DFT results

calcite-type FeBO3 (R-3c), element: Fe by PBEsol+U+V → mean linear-response U 6.19 eV, metal–ligand Hubbard ⟨V⟩ (LR) 0.97 eV, fraction of d character at the top of the valence band in PBEsol+U+V 8 %
alpha-Fe2O3 (R-3c), element: Fe by PBEsol+U+V → mean linear-response U 6.19 eV, metal–ligand Hubbard ⟨V⟩ (LR) 1.07 eV, fraction of d character at the top of the valence band in PBEsol+U+V 16 %
tetragonal cupric chromite (I4_1/amd), element: Cu by PBEsol+U+V → mean linear-response U 8.90 eV, metal–ligand Hubbard ⟨V⟩ (LR) 1.15 eV, fraction of d character at the top of the valence band in PBEsol+U+V 26 %
ZnCuO2 (C2/m), element: Cu by PBEsol+U+V → mean linear-response U 9.15 eV, metal–ligand Hubbard ⟨V⟩ (LR) 1.00 eV, fraction of d character at the top of the valence band in PBEsol+U+V 8 %